We ran r²SCAN on a slab model of the (001) surface of TiNiCu2 (approximately 10 Å in thickness, {001}-oriented with respect to the parent tetragonal axes) and found that its vacuum work function is 4.7 eV.
We ran GGA-PBEsol on the (110) surface of Sr2Pb (space group Pnma) (9.1 Å film) (remark: doubtful) and found that its vacuum work function is 2.8 eV.
We ran LDA on a (100) film of Ni5Ge (about 11 Å thick, with Pd for the outermost Ni) (remark: doubtful) and found that its vacuum work function is 4.9 eV.
We ran HSE06 on the (100) surface of Hf3Si2 (space group P4/mbm) (10.5 Å thick) and found that its vacuum work function is 3.8 eV.
When the (100) surface of HfCo2B2 (space group I4/mmm) (6.8 Å thick) is calculated with mBEEF, the vacuum work function is 4.6 eV.
When the (100) surface of Zr2Ge (space group I4/mmm) (5.8 Å thick) is calculated with optPBE-vdW, the vacuum work function is 3.7 eV.
When the (11-20) surface of Cr4ZnC2P (space group P-6m2) (7.2 Å thick) is calculated with GGA-PBEsol, the vacuum work function is 4.5 eV.
When a slab model of the (111) surface of Mn8N (roughly 8 angstroms thick) is calculated with r²SCAN (remark: doubtful: the cell isn't fully relaxed), the vacuum work function is 4.4 eV.
When the (10-10) surface of Mg3La3Pd2In (space group P-62m) (13.0 Å thick) is calculated with HSE06, the vacuum work function is 2.8 eV.
When the (110) surface of WCu4Al3 (space group P4/mmm) (5.8 Å film) is calculated with HSE06, the vacuum work function is 4.5 eV.
When the (101) surface of Nb5VW4 (space group P4/mmm) (6.3 Å thick) is calculated with HSE06, the vacuum work function is 3.7 eV.
We ran PBEsol+SOC on the (110) surface of Fe2GeSi (space group P4/mmm) (3.9 Å thick) and found that its vacuum work function is 4.8 eV.